According to MACE-MPA-0 (machine-learned potential), orthorhombic Ba4AsBr5 (space group Immm) has a bulk modulus of 20 GPa.
According to PET-OMat-S (machine-learned potential), InAl$_3$SbAs$_3$ (space group P3m1) (constrained to the GaAl$_3$SbAs$_3$ lattice) has a bulk modulus of 71 GPa.
According to EAM (force field), W3Ta2TiAl2 (space group Pm) has a bulk modulus of 204 GPa.
At the DFT (PBEsol) level, NaAuI$_6$ (space group P$\bar{1}$) shows a bulk modulus of 8 GPa.